r2SCAN predicts that CaLaZnGe [F4̄3m] has a plasma frequency of 4.37 eV, a root-mean-square Fermi velocity of 4.97 ×10⁵ m/s and a figure of merit ρ0λ of 13.6 ×10⁻¹⁶ Ω m².
r2SCAN+rVV10 gives Ca₅GeBi₂ [Pnma] an E(VB) − E(VB−1) of 0.10 eV.
r2SCAN gives Zr₃PdAu₂Al₃ [P6̄2m] an interband contribution to ε2 at 0.5 eV of 25, an interband contribution to ε2 at 0.75 eV of 36, an interband contribution to ε2 at 1 eV of 37, an interband contribution to ε2 at 1.25 eV of 39, an interband contribution to ε2 at 1.5 eV of 26 and an interband contribution to ε2 at 2 eV of 21.
r2SCAN gives LiTlCdO₃ [P2₁/m] a hole effective mass at 15° from [101] of 1.1 m_0, a m*h,b of 1.9 m_0 and an effective hole mass mh parallel to [101̄] of 2.6 m_0.
r2SCAN+U gives Li₂PbVCl₆ [R3] a net magnetic moment μ of 0.0 Bohr magnetons per atom.
r2SCAN predicts that CaLaIn [P6₃/mmc] has a L* of 80, an a* of -2, a CIELAB yellow-blue coordinate b* of 4 and a C* (CIELAB color) of 5.
r2SCAN predicts that Sc₄MgRh₂Zn [R3̄m] has a maximum ρλ over the transport axes of 16.1 ×10⁻¹⁶ Ω m².
r2SCAN+rVV10 gives C₁₅H₁₆N₂O₅ [P2₁] a calculated min. direct gap of 2.86 eV.